DFT results

[r2SCAN+U] Ho2Mn2O7 in Imm2, #44: formation energy = -2.88 eV/atom
[r²SCAN] Pm2SiO4Se in Pbcm: volume = 15.1 Å³/atom
[r²SCAN] CsSc2Si2Te2 in P-3m1, #164, (10-10) facet: work function = 3.28 eV
[r2SCAN+rVV10] Mg9W12(OH)2S24Br16 in P3, P on S's site: room-temperature width of the acceptor's emission band = 0.13 eV
[r2SCAN+rVV10] Sm5Ag2Sb in I4/mcm, (001) surface: work function = 3.54 eV
[GGA-PBEsol] RbCu5Au4Ge4 in I4/mcm, #140: density = 10.63 g/cm³, energy above competing phases = 68 meV/atom, states at Fermi level = 0.25 per eV per atom
[r2SCAN+D4] TiMo6S14Br12 in R-3m, #166: shear modulus = 9 GPa, Young's modulus = 23 GPa
[r²SCAN] Nb3Ru in P4/mmm, (621) surface: work function = 3.81 eV
[r²SCAN] rock-salt zirconium monophosphide, interstitial helium: binding energy of one added He atom = -3.05 eV, volume that one added He atom takes up = 8.4 Å³, change of the cell's net moment with one He atom added = 0.00 μB
[r²SCAN] ScAl(BO3)2 in P2/c, #13, neutral vacant oxygen site: change of the net moment by a vacancy = 0.00 μB
[r2SCAN+rVV10] Na2Pt2In in P-3m1, #164: formation energy = -0.31 eV/atom
[RPBE] Ru7IrO16 in Immm, #71, (010) facet: adsorption energy of H by RPBE = -0.98 eV
[HSE] ZnGeMoO6 in P-421m, #113: calculated band gap = 4.99 eV
[r²SCAN] Ag8ZnGa7O16 in R-3m: volume = 12.0 Å³/atom
[r²SCAN] Na3ScIn2S6 in C2/m, #12: net magnetic moment = 0.00 μB/atom
[r²SCAN] Ti9Cd2Tl2Al2C5 in P-6m2, (0001) surface (remark: on (0001), next to Cd): barrier to splitting gaseous H2 in r2SCAN = 1.24 eV, energy of H2's fragments side by side in r2SCAN = 0.53 eV, transition-state energy for splitting H2 in r2SCAN = 1.24 eV